Task: estimate the r2SCAN+rVV10//rev-vdW-DF2 result for scission of chemisorbed SiHCl2 into adsorbed SiHCl and adsorbed Cl on CsCl-type RuSi(110) with Ru/Si termination (remark: the same calculation in rev-vdW-DF2 missed its lab check).
Answer: transition-state energy relative to the adsorbed reactant 0.78 eV

Q: What does scalar-relativistic LDA give for a pair of neutral C and Ag atoms in vacuum (unrestricted formalism, lowest electronic state obtained) (remark: unlike r2SCAN's)?
A: The N↑ − N↓ at 1.6 Å separation is 1 and the N↑ − N↓ at 1.8 Å separation is 1.

Q: What does ωB97M-V/SMD//B3LYP-D4 with no outer waters give for [SnF(OH)5]2- (solvent: water) (octahedral, S = 0)?
A: The WBI of the Sn-F bond is 0.39, the smallest Wiberg bond order among the Sn–OH bonds is 0.50 and the highest Wiberg bond index (WBI) between Sn and a hydroxide ligand is 0.52.

Q: What does ωB97M-V//ωB97X-D3(BJ) give for the gas-phase dissociative ionization e⁻ + Ga(EtCp) → Ga⁺ + EtCp + 2 e⁻ (remark: not checked against measurements)?
A: The thermochemical threshold at 0 K is 9.43 eV.

Q: What does r2SCAN molecular dynamics give for one impact of a neutral 50 eV Ar atom on F-terminated Si(100)-(2×1) (one F per dimer atom) (incident along the normal, on a line that passes 1.31 Å from Si 2.5 Å below the top and 0.63 Å from Si 3.9 Å below the top, slab at 0 K, depths below the host's highest atom, negative above it) (remark: one trajectory, not a mean)?
A: The PE gain (t = 0.8 fs) is -0.02 eV, the PE gain (t = 5 fs) is 0.07 eV, the PE gain (t = 9.2 fs) is 0.49 eV, the PE gain (t = 13.4 fs) is 1.31 eV, the PE gain (t = 17.7 fs) is 1.55 eV and the PE gain (t = 21.9 fs) is 1.26 eV.

Task: estimate the r2SCAN+rVV10 result for wurtzite AlN with Er on 33.3% of the cation sites (stress-free, one quasi-random Al32Er16N48 cell, uniform polarization reversal through the layered hexagonal structure) (remark: this method missed its lab check; real films switch at far lower fields).
Answer: Ec,int from the path's maximum slope, forward direction 23.0 MV/cm and intrinsic switching field from the maximum slope of the energy path, backward 24.1 MV/cm

Q: What does RPBE-D3//r2SCAN+rVV10 give for C2H6 adsorbed on fluorinated α-Al2O3(0001), with 15.3 bridging F per nm² (coverage 0.73 per nm², intact) (remark: not checked against measurements)?
A: The adsorption energy (negative if bound) is -0.19 eV.

Task: estimate the transition-state theory on HSE06-D3(BJ)//r2SCAN+rVV10 result for bis(ethylbenzene)molybdenum adsorbed on a full inhibitor layer of acetic acid (bound by AcOH + NH2* → C2H3O2* + NH3; 4.3 per nm²) on amorphous Si3N4, surface groups: 4.3 NH2/nm² + 4.3 NH/nm² (lateral cell area: 1.16 nm²) (remark: not checked against measurements; crowded by its periodic images; one patch of a glass that a learned potential made; the slab has a lower form; with estimated vibrations).
Answer: kB T² d ln k_des/dT for molecular desorption at 250 °C 0.89 eV, 150 °C rate constant for desorption as the intact molecule, as log10(k/s⁻¹) 7.8, 250 °C rate constant for desorption as the intact molecule, as log10(k/s⁻¹) 9.9 and 350 °C rate constant for desorption as the intact molecule, as log10(k/s⁻¹) 11.2

Q: What does GGA-PBEsol give for the Σ3 (55-1)/(117) asymmetric tilt boundary with a [1-10] tilt axis in diamond-structured C (remark: from thin grains and few k-points, so it can be tenths of an eV off; the two grains' band edges are offset, which narrows the gap; the boundary was relaxed in a higher electronic state)?
A: The calculated gap energy Eg is 1.49 eV.

Q: What does HISS + transition-state theory with a kT/h prefactor give for an N dangling bond (backed by three Al) near the interface of Al2O3 on Al0.25Ga0.75N(0001) (1.1 Å into the Al0.25Ga0.75N from interface 2, the N face, (000-1), of Al0.25Ga0.75N against Al2O3, total charge +1, reaction: among the atoms of N-H + H on an anion, a step that breaks N-H, Al-O and O-H and forms N-H and O-H) (remark: one path at one site in one model; a more direct path may be much lower; not checked against measurements)?
A: The log10(kf/s⁻¹) with zero-point energy correction at 125 °C is -11.8, the log10(kf/s⁻¹) with zero-point energy correction at 400 °C is -1.4, the log10 kr (s⁻¹, ZPE-corrected, T = 125 °C) is -0.5 and the log10 kr (s⁻¹, ZPE-corrected, T = 400 °C) is 5.2.

Task: estimate the RPBE on r2SCAN geometries result for interstitial Ru in TiAlN2 (space group I41/amd) (an ordered alloy) (remark: not checked against measurements).
Answer: solution energy of Ru relative to bulk Ru 8.47 eV

Q: What does DD-RSH-CAM give for Sn on S's site in zinc-blende CdS (space group F-43m)?
A: The dNN(Sn–Cd) at q = -1 is 2.66 Å and the magnitude of the Sn displacement from its lattice site for defect charge -1 is 0.06 Å.

Q: What does HSE06 on r2SCAN geometries give for an O atom (bonded to 1 In and 2 Ga; 2.70 Å from the defect) at interstitial H (charge -1; as a hydroxyl; nearest metals Ga at 2.3 Å, In at 2.6 Å, In at 2.7 Å, Ga at 2.7 Å and In at 2.9 Å) in amorphous InGaZnO_x (In/Ga/Zn molar ratio 2/2/1) (remark: such values missed their lab check; a learned potential made the glass; the structure isn't a minimum in HSE06; metals trap two of the electrons, and in HSE06 such forms are almost never as stable as charge +1)?
A: The NQCC C_Q for ¹⁷O is 5.33 MHz.

Task: estimate the HSE06 on r2SCAN geometries result for an In atom (bonded to 6 O; to 5 O without the defect; 2.63 Å from the defect) at interstitial H (charge +1; as a hydroxyl; nearest metals Zn at 2.4 Å, Zn at 2.5 Å, Zn at 2.6 Å, Ga at 2.6 Å and In at 2.6 Å) in amorphous InGaZnO4 (cooled at 270 K/ps) (remark: such values missed their lab check, which had only other elements; a learned potential made the glass).
Answer: ¹¹⁵In NQCC (C_Q) -129 MHz

Task: estimate the r2SCAN on r2SCAN+rVV10 geometries result for one N2 molecule in amorphous Al2SiO5 (at one cell's bottleneck, in a ring of 4 Al, 2 Si and 6 O atoms, centred 1.57 Å from the nearest atom of the undisturbed glass, closest contact N to O 2.40 Å) (remark: not checked against measurements; a learned potential made the glass; bonds of the glass change; a lower path may be missing).
Answer: permeation barrier (highest point on the lowest-barrier path through the glass, relative to the free gas) 3.42 eV and percolation barrier for diffusion through the glass, measured from the deepest site 3.02 eV

Task: estimate the r²SCAN result for a substitutional silicon impurity at the oxygen site (SiO) in ordered Hf0.5Zr0.5O2 (space group Cmmm) (Wyckoff 4g, CN = 1 (Hf) + 2 (Zr), ⟨d⟩ = 2.10 Å).
Answer: Q_Bader(Si), q = +6 3.30 e, Q_Bader(Si), q = +4 1.87 e, Q_Bader(Si), q = 0 -0.20 e, Q_Bader(Si), q = -2 -1.56 e and Q_Bader(Si), q = -3 -1.65 e